Computed values

Crystal & Symmetry & Case & Functional & κ$_L$,c(450 K) from DFT (r2SCAN) + phonon BTE [W/mK] \\
\hline
LaBi3Ge3Se9S3 & R3c & temperature: 450 & DFT (r2SCAN) & 0.28 \\